Computed values

When CaPt3Al5 [Cmcm, #63] is calculated with r2SCAN, the nearest-neighbour Pt–Al distance is 2.44 Å and the nearest-neighbour Ca–Pt distance is 3.36 Å.

We ran r2SCAN+U on NaPu(HF2)2F2 [P2_1/c, #14] and found that its nearest-neighbour H–F distance is 1.12 Å, its nearest-neighbour Na–F distance is 2.28 Å and its nearest-neighbour Pu–F distance is 2.32 Å.

When Ta4W5Mo4 [C2/m, #12] is calculated with r2SCAN, the dNN(W–W) is 2.71 Å, the nearest-neighbour Ta–Mo distance is 2.72 Å and the nearest-neighbour W–Mo distance is 2.75 Å.

We ran r2SCAN on Rb3Sr2PaO6 [C2/m, #12] and found that its nearest-neighbour Pa–O distance is 2.21 Å, its nearest-neighbour Sr–O distance is 2.55 Å and its nearest-neighbour Rb–O distance is 2.87 Å.

We ran r2SCAN on CeRh2O5 [Pnma, #62] and found that its nearest-neighbour Rh–O distance is 2.00 Å and its nearest-neighbour Ce–O distance is 2.20 Å.

When BaMg9Ag3 [C2/m, #12] is calculated with r2SCAN, the dNN(Ag–Ag) is 2.83 Å, the nearest-neighbour Mg–Ag distance is 2.83 Å and the nearest-neighbour Ba–Mg distance is 3.62 Å.

We ran r2SCAN+rVV10 on CsZnAmTe3 [Cmcm] and found that its nearest-neighbour Zn–Te distance is 2.64 Å, its nearest-neighbour Am–Te distance is 3.12 Å and its nearest-neighbour Cs–Te distance is 3.79 Å.

We ran r2SCAN on Ba3Sr2InAl5 [P-6m2, #187] and found that its dNN(Al–Al) is 2.72 Å, its nearest-neighbour Ba–In distance is 3.44 Å, its nearest-neighbour Sr–Al distance is 3.44 Å and its nearest-neighbour Ba–Al distance is 3.60 Å.

When CuAl3Se5 [P1, #1] is calculated with r2SCAN, the nearest-neighbour Al–Se distance is 2.36 Å and the nearest-neighbour Cu–Se distance is 2.41 Å.

We ran r2SCAN+rVV10 on C19H18O3 [Cc, #9] and found that its nearest-neighbour C–H distance is 1.08 Å, its nearest-neighbour C–O distance is 1.36 Å and its dNN(C–C) is 1.37 Å.

When In3Ga12Sn [P4/mmm, #123] is calculated with r2SCAN, the dNN(Ga–Ga) is 2.82 Å, the nearest-neighbour Ga–Sn distance is 2.85 Å and the nearest-neighbour In–Ga distance is 2.85 Å.

When RbHgPdCl5 [C2/c, #15] is calculated with r2SCAN+rVV10, the nearest-neighbour Pd–Cl distance is 2.32 Å, the nearest-neighbour Hg–Cl distance is 2.42 Å and the nearest-neighbour Rb–Cl distance is 3.27 Å.

We ran r2SCAN on TiPd4Pt [Cmmm] and found that its nearest-neighbour Ti–Pd distance is 2.70 Å and its nearest-neighbour Pd–Pt distance is 2.72 Å.

We ran r2SCAN+rVV10 on CaFeSi [Cmme, #67] and found that its nearest-neighbour Fe–Si distance is 2.42 Å and its nearest-neighbour Ca–Fe distance is 3.02 Å.

We ran r2SCAN on LaPdAs2 [Cmcm, #63] and found that its nearest-neighbour Pd–As distance is 2.50 Å and its nearest-neighbour La–As distance is 3.16 Å.

We ran r2SCAN on Zr3Au4Zn4 [Immm, #71] and found that its nearest-neighbour Au–Zn distance is 2.57 Å, its nearest-neighbour Zr–Au distance is 2.99 Å and its dNN(Zr–Zr) is 3.03 Å.

When Na3YBi2Se6 [C2/m, #12] is calculated with r2SCAN+rVV10, the nearest-neighbour Y–Se distance is 2.88 Å, the nearest-neighbour Bi–Se distance is 2.93 Å and the nearest-neighbour Na–Se distance is 2.99 Å.

We ran r2SCAN on La2Rh6B [Fm-3m, #225] and found that its nearest-neighbour Rh–B distance is 2.14 Å and its nearest-neighbour La–Rh distance is 2.95 Å.

We ran r2SCAN on La2Ta3Ge4 [P2_1/c, #14] and found that its nearest-neighbour Ta–Ge distance is 2.61 Å and its nearest-neighbour La–Ge distance is 2.97 Å.

When La4ZnAl [C2/m] is calculated with r2SCAN, the nearest-neighbour La–Zn distance is 3.22 Å and the nearest-neighbour La–Al distance is 3.27 Å.

We ran r2SCAN on Cs2AgPdO4 [Amm2] and found that its nearest-neighbour Pd–O distance is 1.98 Å, its nearest-neighbour Ag–O distance is 1.99 Å and its nearest-neighbour Cs–O distance is 2.97 Å.

We ran r2SCAN+rVV10 on Mg5ZnCl12 [C2/m, #12] and found that its nearest-neighbour Zn–Cl distance is 2.47 Å and its nearest-neighbour Mg–Cl distance is 2.49 Å.

We ran r2SCAN on SrMgAg2Sn2 [P-3m1, #164] and found that its nearest-neighbour Ag–Sn distance is 2.77 Å, its nearest-neighbour Mg–Ag distance is 2.97 Å and its nearest-neighbour Sr–Sn distance is 3.42 Å.

When Ca4GaAl [F-43m, #216] is calculated with r2SCAN, the dNN(Al–Al) is 2.82 Å, the nearest-neighbour Ca–Ga distance is 2.97 Å and the dNN(Ca–Ca) is 3.58 Å.

When MoCr4Ir [F-43m, #216] is calculated with r2SCAN, the dNN(Cr–Cr) is 2.34 Å, the nearest-neighbour Mo–Cr distance is 2.77 Å and the nearest-neighbour Cr–Ir distance is 2.78 Å.

When C16H12FeN8 [C2/c, #15] is calculated with r2SCAN+rVV10, the nearest-neighbour C–H distance is 1.08 Å, the nearest-neighbour C–N distance is 1.16 Å, the dNN(C–C) is 1.38 Å and the nearest-neighbour Fe–N distance is 1.92 Å.

We ran r2SCAN on KCoMoS3 [P2_1/m, #11] and found that its nearest-neighbour Co–S distance is 2.20 Å, its nearest-neighbour Mo–S distance is 2.40 Å and its nearest-neighbour K–S distance is 3.14 Å.

When PmPuBr5 [P2_1/m, #11] is calculated with r2SCAN+rVV10, the nearest-neighbour Pm–Br distance is 2.91 Å and the nearest-neighbour Pu–Br distance is 2.99 Å.

When HfNb3Ga2C2 [P3m1] is calculated with r2SCAN, the nearest-neighbour Nb–C distance is 2.19 Å, the nearest-neighbour Hf–C distance is 2.23 Å and the nearest-neighbour Nb–Ga distance is 2.82 Å.

When TiPdZn2 [F-43m, #216] is calculated with r2SCAN, the nearest-neighbour Pd–Zn distance is 2.66 Å, the nearest-neighbour Ti–Pd distance is 2.66 Å and the nearest-neighbour Ti–Zn distance is 2.66 Å.

We ran r2SCAN on FePd3Zn2 [P4/mmm, #123] and found that its nearest-neighbour Pd–Zn distance is 2.64 Å and its nearest-neighbour Fe–Pd distance is 2.66 Å.

When Zn4InSe5 [R3m] is calculated with r2SCAN+rVV10, the nearest-neighbour Zn–Se distance is 2.45 Å and the nearest-neighbour In–Se distance is 2.72 Å.